Computed values

Within rev-vdW-DF2, the band of the torsion of OH bonded to Si (mixed with the wag of NH2 bonded to N and Ru; one mode per cell) at the reacting site after the step O-Ru(EtCp)* + N2H4 → O-Ru(NHNH2)* + EtCpH (earlier: Ru(EtCp)(dmpd) binds at O-H and loses dmpd as Hdmpd; dmpd = 2,4-dimethylpentadienyl) on α-cristobalite SiO$_2$(101) surface with 4.9 single silanol groups per nm² (1.6 nm² cell) (remark: such values missed their lab check in r2SCAN+rVV10; the product may have lower forms) is found to have a wave number (harmonic) of 935 cm-1.
Within PBEsol, the band of the symmetric Ti-Cl stretch of Cl bonded to Ru and Ti (mixed with the Ti-Cl stretch of Cl bonded to two Ru and Ti; Ru-Ti stretch of Ti bonded to three Cl and Ru; one mode per cell) at the reacting site after the step TiCl4 → TiCl3* + Cl* on clean Ru(0001) surface (1.0 nm² cell) (remark: such values missed their lab check in r2SCAN+rVV10; the product may have lower forms) is found to have a wave number (harmonic) of 328 cm-1.
Within RPBE at r2SCAN's lattice, a C-on-Si antisite next to B substituting for Si in 4H-SiC (space group P6$_3$mc, no. 186) (4H polytype, charge 0, C1 symmetry, local vibrational mode: the highest of 5 found about its light atoms, mostly of atoms other than the defect's C and B, in a phonon gap) (remark: its lab check passed, but had no case like this; further local modes may be missing) is found to have a wave number within the harmonic approximation of 715 cm-1.
Within r2SCAN+rVV10, the band of the Mo-O stretch of O bonded to two Co and Mo (one mode per cell) at the reacting site after the step MoO2Cl2 → MoO2Cl* + Cl* on bare Co(0001) (0.8 nm² cell) (remark: such values missed their lab check in r2SCAN+rVV10; the product may have lower forms) is found to have a wave number (harmonic) of 647 cm-1.
The band of the rock of CH3 bonded to N (mixed with the rock of CH3 bonded to C; the lower in wavenumber of 2 such; 6 modes per cell) at the reacting site after the step N-H* + Hf(NEtMe)4 → N-Hf(NEtMe)3* + HNEtMe on Si(100)-(2×1), with one NH2 and one H on each dimer, and every NH2 on the same side of the row (1.2 nm² cell) was studied in PBEsol (remark: the product may have lower forms), where its harmonic band position averaged over modes with intensities as weights equals 1067 cm-1.
The band of the O-H stretch of OH bonded to Ga (one mode per cell) at the reacting site before the step O-SnMe3* + H2O → O-SnMe2(OH)* + CH4 (earlier: SnMe4 binds at O-H and loses Me as CH4) on amorphous InGaZnO$_4$ with 6.9 OH/nm² (1.2 nm² cell) was studied in rev-vdW-DF2 (remark: such values missed their lab check in r2SCAN+rVV10; one small patch, and a learned potential made the glass), where its wave number (harmonic) equals 3677 cm-1.
Within rev-vdW-DF2, the band of the twist of CH2 bonded to C and Si (mixed with the rock of CH3 bonded to C; one mode per cell) at the reacting site after the step N-H* + Si(nPr)(OMe)3 → N-Si(nPr)(OMe)2* + MeOH on (0001) surface of β-Si$_3$N$_4$ bearing 6.0 NH$_2$ and 6.0 NH per square nanometer (1.5 nm² cell) (remark: such values missed their lab check in r2SCAN+rVV10; the product may have lower forms) is found to have a wave number (harmonic) of 986 cm-1.
Within PBEsol, the band of the Hf-O stretch of O bonded to Hf and Mo (mixed with the skeletal bend at Mo bonded to five O; the lower in wavenumber of 2 such; 3 modes per cell) at the reacting site after the step O-MoO2Cl* + H2O → O-MoO2(OH)* + HCl (earlier: MoO2Cl2 binds at O-H and loses Cl as HCl) on hydroxyl-terminated monoclinic HfO$_2$($\bar{1}$11) with 2.3 terminal and 2.3 bridged OH per nm² (1.3 nm² cell) (remark: such values missed their lab check in r2SCAN+rVV10; the product may have lower forms; less sure, as it couples to atoms that were held) is found to have a harmonic band position averaged over modes with intensities as weights of 363 cm-1.
Zr substituting for La next to Al substituting for La in A-La$_2$O$_3$ (charge +1, C1 but nearly Cs symmetry, further mode above the host's phonon bands: the only one, largest on an O with 1 Zr, 3 La and 3 O as neighbours) was studied in r²SCAN, where its wave number within the harmonic approximation equals 567 cm-1.
Within PBEsol, the band of the symmetric C-H stretch of CH3 bonded to C (one mode per cell) at the reacting site after the step O-H* + Si(nPr)Cl3 → O-Si(nPr)Cl2* + HCl on hydroxylated α-Al2O3(0001), with 15.3 bridging OH per nm² (1.4 nm² cell) (remark: such values missed their lab check in r2SCAN+rVV10; the product may have lower forms) is found to have a wave number (harmonic) of 2925 cm-1.
Within PBEsol, the band of the bend of CH bonded to two C and two Mo (mixed with the C-C stretch of CH bonded to two C and two Mo; C-C stretch of CH bonded to two C and Mo; the 2nd highest in wavenumber of 7 such; one mode per cell) at the reacting site before the step C5H5* → C5H4* + H* (earlier: Cp is adsorbed alone) on bare Mo(110) (1.1 nm² cell) (remark: such values missed their lab check in r2SCAN+rVV10) is found to have a wave number (harmonic) of 1249 cm-1.
The band of the scissor of NH2 bonded to two Rh (2 modes per cell) at the reacting site after the step N2H4 → NH2* + NH2* (N2H4 dissociates at its N-N bond) on bare Rh(111) (1.0 nm² cell) was studied in rev-vdW-DF2 (remark: such values missed their lab check in r2SCAN+rVV10; the product may have lower forms), where its harmonic band position averaged over modes with intensities as weights equals 1475 cm-1.
An O self-interstitial next to Ti substituting for In in c-In$_2$O$_3$ (charge +2, C1 symmetry, local vibrational mode: the only one found about its light atoms, mainly a stretch of O-O) was studied in PBEsol at r2SCAN's lattice (remark: its lab check passed, but had no case like this; further local modes may be missing), where its wave number within the harmonic approximation equals 1017 cm-1.
Si substituting for Zr next to N substituting for O in monoclinic ZrO$_2$ (charge -1, at a 4-fold site of O, C1 symmetry, local vibrational mode: the 3rd highest of 3, shared by the defect's Si and N) was studied in RPBE at r2SCAN's lattice (remark: its lab check passed, but had no case like this; may lie within the host's longitudinal optical band), where its wave number within the harmonic approximation equals 800 cm-1.
A substitutional S impurity next to a substitutional C impurity in diamond-cubic Ge (space group Fd$\bar{3}$m, no. 227) (at the measured lattice, charge 0, C3v symmetry, local vibrational mode: the 2nd highest of 2) was studied in r²SCAN, where its wave number within the harmonic approximation equals 300 cm-1 and its harmonic mode frequency ω (64-site supercell, Brillouin zone sampled at one point) equals 317 cm-1.
Mg on Ga's site next to Si on Ga's site in zinc-blende GaP (space group F-43m) (charge 0, Cs symmetry, local vibrational mode: the highest of 4 found about its light atoms, mainly a stretch of P-Si) was studied in HSE06 at r2SCAN's lattice, where its harmonic mode frequency ω (64-site supercell, Brillouin zone sampled at one point) equals 487 cm-1.